Calculations on tetragonal AgGaGe2P4 [I-42m, tetragonal] with r²SCAN yield a ρ of 4.49 g/cm^3, an energy above the lowest-energy combination of other phases of 49 meV atom⁻¹ and an E_coh of 3.49 eV atom⁻¹.